Computed values

Task: estimate the r²SCAN with a full core hole result for an O atom (neighbours Zn at 2.03 Å (which has 4 O), In at 2.14 Å (5 O), In at 2.16 Å (5 O), In at 2.20 Å (6 O)) in amorphous InGaZnO4 (cooled at 3 K/ps) (defect-free, quenched sample 2, 1 eV broadening, energy scale calibrated to ZnO's measured peak) (remark: such values missed their lab check; a learned potential made the glass).
Answer: E_onset (O K-edge, σ = 0.25 Mb) 531.91 eV, normalized first moment of the O K-edge XAS spectrum over 528–548 eV 538.30 eV, oxygen K-edge absorption peak energy (1st of 3 peaks) 533.1 eV, energy of the 2nd of 3 peaks in the O K-edge XANES 538.5 eV and O K-edge absorption peak energy (3rd of 3 peaks) 543.7 eV